{"compound": "a-HfO2 with a surface OH coverage of 6.7 per nm²", "system": "reaction [C2H5S2]* + HfCl4 → Cl* + [C2H5S2]HfCl3 at a full inhibitor layer of 1,2-ethanedithiol (bound by ethanedithiol + OH* → C2H5S2* + H2O; 3.3 per nm²), A = 1.19 nm², P = 10 Pa", "method": "transition-state theory on HSE06-D3(BJ)//r²SCAN+rVV10", "remark": "not checked against measurements; one patch of a glass that a learned potential made; the separated products may be too high; with estimated vibrations", "E_A (Arrhenius) for volatile product desorption at 250 °C [eV]": 1.58, "common logarithm of k_des in s⁻¹ for the volatile product at 250 °C": 4.9}
{"compound": "bare Cu(111) slab", "system": "reaction C12H28NSi* + H2O → SiMe2(nOct)(NMe2) + OH* at a full inhibitor layer of (dimethylamino)dimethyl(octyl)silane (bound by SiMe2(nOct)(NMe2) → SiC12H28N* + ½ H2; 1.3 per nm²), surface cell area 1.48 nm²", "method": "RPBE//r²SCAN+rVV10", "remark": "r2SCAN+rVV10 missed its lab check on layers' densities and losses", "energy of the adsorbed products relative to the separated reactants [eV]": -0.32, "ΔE_rxn (separated reactants → separated products) [eV]": -1.78, "ΔE_rxn (separated reactants → separated products, surface annealed) [eV]": -1.85, "byproduct desorption energy, E_des [eV]": -1.47}
{"compound": "a-SiO2 with a surface OH coverage of 4.1 per nm²", "system": "reaction [C8H18O3P]* + Ru(tmm)(CO)3 → [C8H18O3P]Ru(tmm)(CO)2* + CO (Ru(tmm)(CO)3 = tricarbonyl(trimethylenemethane)ruthenium) at a full inhibitor layer of octylphosphonic acid (bound by OctPO3H2 + OH* → PC8H18O3* + H2O; 4.1 per nm²), less one molecule per cell,, A = 1.45 nm², P = 10 Pa", "method": "transition-state theory on rev-vdW-DF2//r²SCAN+rVV10", "remark": "not checked against measurements; an unconfirmed saddle; one patch of a glass that a learned potential made; the reference layer relaxed to a lower form; the separated products may be too high; the slab has a lower form; with estimated vibrations", "lg(r_net / s⁻¹) per site, competing pathways excluded, T = 150 °C": -22.9, "lg(r_net / s⁻¹) per site, competing pathways excluded, T = 250 °C": -18.8, "lg(r_net / s⁻¹) per site, competing pathways excluded, T = 350 °C": -16.1}
{"compound": "clean (100) surface of TiN", "system": "MoCl5 adsorbed on a full inhibitor layer of iodoethane (bound by EtI → C2H5* + I*; 1.7 per nm²), less one molecule per cell,, A = 1.78 nm², P = 10 Pa", "method": "transition-state theory on rev-vdW-DF2//r²SCAN+rVV10", "remark": "not checked against measurements; its electronic state is in doubt; the inhibitors move aside, over an unknown barrier; with estimated vibrations", "log10 of the equilibrium fractional coverage of the molecular (non-dissociated) precursor state at 400 °C, ignoring its reactions": 0.0}